formula & space group & case & functional & remark & result \\
\hline
the aqueous cleavage of the Si-N bond of Si(NH2)2(OH)-N(SiH3)2 (a cluster model of silicon nitride) by HF with HCl & - & 3 further explicit waters, etchant at 1 mol/L, its parts already together, associative path & ωB97M-V/C-PCM//B3LYP-D4 & this method missed its lab check & Gibbs energy of the reactant complex relative to the separated reactants (25 °C) -33.2 kJ/mol; Gibbs energy of the first transition state relative to the separated reactants (Si-F forms and H transfer, 25 °C) -9.2 kJ/mol; Gibbs energy of the first intermediate relative to the separated reactants (adduct, 25 °C) -42.0 kJ/mol; Gibbs energy of the second intermediate relative to the separated reactants (adduct, 25 °C) -103.5 kJ/mol; Gibbs energy of the third transition state relative to the separated reactants (Si-O forms, 25 °C) -92.7 kJ/mol; Gibbs energy of the third intermediate relative to the separated reactants (adduct, 25 °C) -109.7 kJ/mol \\
low-density amorphous InGaZnO$_{4}$ (5.53 g/cm³) & - & O atom (bonded to 1 In, 1 Ga and 1 Zn; 3.42 Å from the defect) at interstitial H (charge +1; as a hydroxyl; nearest metals Zn at 2.4 Å, Ga at 2.7 Å, Zn at 2.8 Å, Ga at 2.8 Å and Zn at 2.9 Å) & LAK on r²SCAN geometries & such values missed their lab check; a learned potential made the glass; the sign means little, as η is near 1 & quadrupole coupling C_Q of ¹⁷O 4.44 MHz \\
Si vacancy near the interface of nitrided SiO$_{2}$ on the polar faces of 4H-SiC & - & 3.8 Å into the 4H-SiC from interface 2, the C face, (000-1), of 4H-SiC against nitrided SiO2, at a site bonded to 4 C & HSE06 & one site in one model; a metastable level; the defect moves or rebonds away from this site; its rebonding leaves an atom further out short of a bond; this method missed its lab check & vertical level above valence band of 4H-SiC (charge +1 to 0) 2.78 eV; relaxation energy after the vertical transition (charge +1 to 0) 0.58 eV; vertical level above valence band of 4H-SiC (charge 0 to +1) 1.41 eV; relaxation energy after the vertical transition (charge 0 to +1) 0.79 eV; mass-weighted displacement ΔQ between the charge states (+1/0) 2.5 amu^½ Å \\
a single Ag adatom on Ti(0001) under 3% of biaxial compression & - & - & r²SCAN+rVV10 & not checked against measurements; a barrier under about 0.01 eV isn't resolved; the clean slab's structure differs between functionals & hopping diffusion barrier in the easiest direction 0.007 eV \\
amorphous InGaO_x (In/Ga = 1/5) & - & Ga atom (bonded to 5 O at 1.82 to 2.34 Å), undefected host, quenched structure no. 4 & r²SCAN with semicore states & such values missed their lab check; a learned potential made the glass; the sign means little, as η is near 1 & quadrupole coupling C_Q of ⁷¹Ga 30.1 MHz \\
amorphous In-Ga-Zn-O (In:Ga:Zn = 4:1:1) & - & O atom (bonded to 3 In and 1 Zn; 3.33 Å from the defect) at an O vacancy (charge 0; the missing O was bonded to 2 In and 1 Ga; nearest metals Ga at 1.6 Å, In at 1.8 Å, In at 2.5 Å, In at 3.3 Å and In at 3.5 Å) & LAK on r²SCAN geometries & such values missed their lab check; a learned potential made the glass; the sign means little, as η is near 1 & quadrupole coupling C_Q of ¹⁷O 2.25 MHz \\
monoclinic P21/c Hf$_{0.5}$Zr$_{0.5}$O$_{2}$ with 3.12% cation-site Zn doping and 1.56% of O sites vacant for charge compensation & - & epitaxial constraint: polar phase (001), biaxial strain -2%, orientation of lowest energy for this phase, 1 SQS, Zr$_{16}$Hf$_{15}$ZnO$_{63}$ & r2SCAN & not checked against measurements & energy relative to the polar Pca21 film -42.6 meV per formula unit \\
amorphous Si$_{2}$N$_{2}$O surface with 1.7 NH$_{2}$/nm², 3.4 OH/nm² and 3.4 NH/nm² & - & etch step (*N)(*O)2Si(NH2) + HF(g) + H2O(g) → (*N)(*O)SiF(NH2) + *OH + H2O(g) (HF breaking the Si-O back bond, with H2O as the proton's relay), Si center, neighbors before reaction O (1.63 Å), O (1.64 Å), N (1.71 Å) and N (1.72 Å), scission of the 1.63 Å bond, 1.18 nm² cell & rev-vdW-DF2//r²SCAN+rVV10 & r2SCAN+rVV10 missed its lab check on barriers; a better way to the gas may need less; a higher saddle may lie on the way; a lower path may exist; its edge-sharing tetrahedra may be unusually reactive; one patch of a glass that a learned potential made; one site of one small amorphous model; the surface is metastable, as it has a lower form & overall barrier (largest rise from any state to a later one, desorption included) 1.38 eV \\
GaP & F-43m & recoiling P atom, bonded to 4 Ga, 144-atom cell at 0 K, kicked about 3° off [110], 33° from pointing at a bonded neighbour, on a line that passes 0.2 Å from the P atom 3.9 Å ahead & r²SCAN molecular dynamics & not checked against measurements; from the kinematics of one head-on collision with a free atom & minimum Xe ion energy to give the threshold recoil (for any lasting damage) 24.3 eV; minimum electron energy to give the threshold recoil (for any lasting damage) 180 keV \\
octafluorocyclobutane adsorbed on fluorinated β-Ga2O3(010), with 2.9 terminal F and 8.7 bridging F per nm² & - & intact molecule, surface coverage 0.73 nm^-2 & ωB97M-V//r²SCAN+rVV10 & not checked against measurements; the surface is metastable, as it has a lower form & adsorption energy (negative if bound) -0.67 eV \\
HfSiO$_{4}$ (amorphous) & - & reaction Si-O + HCl → Si-Cl + H-O of one molecule with one Si-O bond, local environment of one typical 1.65 Å bond: 4 O around the attacked Si, 1 Si and 2 Hf around the leaving O, whose remaining bonds make 125° and 137° with that bond & rev-vdW-DF2 on r²SCAN+rVV10 geometries & not checked against measurements; a learned potential made the glass; the search is unsure in glasses with a metal & energy of the molecule beside the bond before it reacts (relative to the free gas and the empty glass) 1.16 eV \\
polar orthorhombic (Pca21) Hf$_{0.5}$Zr$_{0.5}$O$_{2}$ with Sc on 6.25% of the cation sites and H on 3.12% of the anion sites & - & zero pressure, one Hf$_{15}$Zr$_{15}$Sc$_{2}$O$_{62}$H$_{2}$ SQS & PBEsol & not checked against measurements & lattice constant a 5.231 Å; lattice constant b 5.031 Å; lattice constant c 5.059 Å \\
the gas-phase oxidative addition RuCl2(CO)2 + CH3OH → RuH(CH3O)Cl2(CO)2 & - & - & ωB97X-D3(BJ) & - & Hirshfeld charge on the Ru in the product 0.45 e \\
Y$_{2}$Si$_{2}$O$_{7}$ (amorphous) & - & one He atom, at one cell's bottleneck, in a ring of 3 Y and 3 O atoms, centred 1.88 Å from the nearest atom of the undisturbed glass, closest contact He to O 2.09 Å & r²SCAN+rVV10 & a learned potential made the glass; bonds of the glass change & length of the hop over the barrier 6.0 Å; largest net move of an atom of the glass in the hop over the barrier 0.8 Å; barrier of that single hop from its shallower side (at coarser settings) 0.97 eV; barrier of that single hop from its deeper side (at coarser settings) 1.07 eV \\
O vacancy adjacent to the Si(001)/SiO$_{2}$ interface in model 3 & - & 0.9 Å into the Si from interface 1, total charge +1, reaction: Si-H-Si → Si-Si + H on a nearby anion & HSE06 & one path at one site in one model; not checked against measurements & forward barrier 1.80 eV; reverse barrier 1.07 eV; reaction energy (final less initial state) 0.73 eV \\
bond scission SiCl$_{4}$* → SiCl$_{3}$* + Cl* on the δ-Ni$_{2}$Si(100) slab (b < a < c) terminated in Ni and precovered with 22.9 Ni per nm² & - & supercell area of 1.05 nm² & harmonic transition-state theory on optB88-vdW//rev-vdW-DF2 & the same calculation in rev-vdW-DF2 missed its lab check on clean surfaces' barriers; the saddle is mainly another motion than the bond's breaking; may be too fast, as any rise to the separated fragments isn't counted; further bonds break past the saddle & log10 of the forward rate constant in s⁻¹ (200 °C) 11.3; log10 of the forward rate constant in s⁻¹ (300 °C) 11.5; log10 of the forward rate constant in s⁻¹ (400 °C) 11.7; log10 of the reaction probability per collision from the gas (300 °C) 0.0 \\
amorphous InZnO_x (In/Zn = 5/1) & - & O atom (bonded to 4 In; 3.14 Å from the defect) at an O vacancy (charge 0; the missing O was bonded to 2 In and 1 Zn; nearest metals Zn at 1.7 Å, In at 2.1 Å, In at 2.5 Å, Zn at 2.7 Å and In at 3.0 Å) & LAK on r²SCAN geometries & such values missed their lab check; a learned potential made the glass; it may ionize in a larger cell & quadrupole coupling C_Q of ¹⁷O 3.33 MHz \\
ferroelectric o-phase (Pca21) Hf$_{0.5}$Zr$_{0.5}$O$_{2}$ (001) layer between two grounded Ta-terminated TaN (111) contacts & - & 8 cation planes thick, ordered alloy, rock-salt TaN strained to fit the film, abrupt single-domain model, polarization counted from cubic fluorite, with 1 O added for each outermost cation at its top interface, polarized toward the top interface, planes counted from the interface that the polarization points away from & r²SCAN+rVV10 & not checked against measurements; an electrode reconstructed & out-of-plane polar cation-anion offset in cation plane 8 0.16 Å \\
Si & - & (Cr$_{i}$–Ga$_{Si}$) defect complex, charge +1, spin 2, about Cs symmetry, nucleus: Si with 3 Si at 2.35 to 2.38 Å, 1 Ga at 2.53 Å and 1 Cr at 2.66 Å, 2.66 Å from the atom with the most spin, mean of 2 alike & r²SCAN on HSE06 geometries & - & net spin on the atom (in its Voronoi cell) 0.011 electrons \\
gaseous RhCp(cod) & - & name: (1,5-cyclooctadiene)(cyclopentadienyl)rhodium & binary-encounter-Bethe (BEB) theory on G0W0 levels//ωB97X-D3(BJ) & not checked against measurements & total electron-impact ionization cross section at 50 eV 40.7 Å²; total electron-impact ionization cross section at 70 eV 42.5 Å²; total electron-impact ionization cross section at 100 eV 40.9 Å²; total electron-impact ionization cross section at 200 eV 32.2 Å²; total electron-impact ionization cross section at 500 eV 18.8 Å²; total electron-impact ionization cross section at 1000 eV 11.4 Å² \\
amorphous In-Ga-Zn oxide (In:Ga:Zn = 2:1:1) & - & metal with a share of the trapped electrons at an O vacancy (charge 0) & r²SCAN ΔSCF & not checked against measurements; a learned potential made the glass; some sites may ionize in a larger cell; some sites include a lasting rearrangement of the glass & core-level In 3d binding-energy shift (relative to its element's mean in the defect-free film, mean over 35 sites where that is In) -0.28 eV; core-level In 3d binding-energy shift (relative to its element's mean in the defect-free film, lowest of 35 sites where that is In) -0.88 eV; core-level In 3d binding-energy shift (relative to its element's mean in the defect-free film, highest of 35 sites where that is In) 0.15 eV; scatter (1σ) of the core-level In 3d binding-energy shift (over 35 sites where that is In) 0.25 eV; core-level In 3d binding-energy shift (relative to its element's mean in the defect-free film, mean over the 20 sites where it's bonded to 4 O) -0.23 eV \\
Al(N(CH$_{3}$)$_{2}$)2 adspecies on the (110) surface of Al/Ru-terminated RuAl & - & - & optB88-vdW//rev-vdW-DF2 & the same calculation in rev-vdW-DF2 missed its lab check & formation energy (against Al(s), CH4(g), NH3(g) and H2(g)) 0.83 eV \\
pristine Co(0001) & - & Cl atom (in BCl2; bonded to B, and to Co of the surface; one of 2 alike) of the adsorbed product of the step BCl3 → BCl2* + Cl*, coverage 1.19 × 10¹⁴ cm⁻² & PBEsol ΔSCF on r²SCAN+rVV10 geometries & its lab check passed, but had no case like this; the product may have lower forms & core-level Cl 2p3/2 binding energy (from the Fermi level, calibrated to one measured line) 199.12 eV \\
cyclo[C(CH$_{3}$)(O)CHCCHCH]* → cyclo[C(CH$_{3}$)(O)CHCCCH]* + H* on Rh(100) & - & - & optB88-vdW//rev-vdW-DF2 & the same calculation in rev-vdW-DF2 missed its lab check & activation barrier from the adsorbed reactant 0.64 eV \\